DFT results

ωB97M-V//ωB97X-D3(BJ) run on gaseous MoO2(OH)2, name: dihydroxodioxomolybdenum finished: O 2p share of the orbital emptied by vertical ionization = 98 %, root-mean-square radius of the orbital emptied by vertical ionization = 1.6 Å
ωB97M-V//ωB97X-D3(BJ) run on gaseous SiOBr2, name: dibromooxosilicon finished: O 2p share of the orbital emptied by vertical ionization = 78 %, Br 4p share of the orbital emptied by vertical ionization = 18 %, root-mean-square radius of the orbital emptied by vertical ionization = 1.6 Å
ωB97M-V//ωB97X-D3(BJ) run on gaseous InCl2(OEt), name: dichloro(ethoxo)indium finished: O 2p share of the orbital emptied by vertical ionization = 73 %, C 2p share of the orbital emptied by vertical ionization = 12 %, H 1s share of the orbital emptied by vertical ionization = 8 %, root-mean-square radius of the orbital emptied by vertical ionization = 1.4 Å
ωB97M-V//ωB97X-D3(BJ) run on gaseous SbO2(OH), name: hydroxodioxoantimony finished: O 2p share of the orbital emptied by vertical ionization = 96 %, root-mean-square radius of the orbital emptied by vertical ionization = 1.2 Å
ωB97M-V//ωB97X-D3(BJ) run on gaseous SnMe3(OAc), name: (acetato)trimethyltin finished: O 2p share of the orbital emptied by vertical ionization = 64 %, C 2p share of the orbital emptied by vertical ionization = 26 %, root-mean-square radius of the orbital emptied by vertical ionization = 2.1 Å
ωB97M-V//ωB97X-D3(BJ) run on gaseous TiO(OH)2, name: dihydroxooxotitanium finished: O 2p share of the orbital emptied by vertical ionization = 84 %, Ti 3d share of the orbital emptied by vertical ionization = 13 %, root-mean-square radius of the orbital emptied by vertical ionization = 1.1 Å
ωB97M-V//ωB97X-D3(BJ) run on gaseous MoO2Cl2(OMe2), name: dichloro(dimethyl ether)dioxomolybdenum finished: O 2p share of the orbital emptied by vertical ionization = 61 %, H 1s share of the orbital emptied by vertical ionization = 17 %, Cl 3p share of the orbital emptied by vertical ionization = 14 %, C 2p share of the orbital emptied by vertical ionization = 7 %, root-mean-square radius of the orbital emptied by vertical ionization = 1.8 Å
ωB97M-V//ωB97X-D3(BJ) run on gaseous CO(OH)2, name: carbonic acid finished: O 2p share of the orbital emptied by vertical ionization = 98 %, root-mean-square radius of the orbital emptied by vertical ionization = 1.3 Å